First-principles data

Compound & Space group & System & Theory & Result \\
\hline
InGa$_{2}$P$_{2}$Sb & P3m1 & - & PBEsol & calculated band gap E$_{g}$ 0.00 eV \\
ordered Ge$_{0.5}$Si$_{0.5}$O$_{2}$ & I4$_{1}$md & +1.5% uniaxial strain along [001] & PET-OMat-S (machine-learned potential) & average volume per atom 8.9 Å^3/atom \\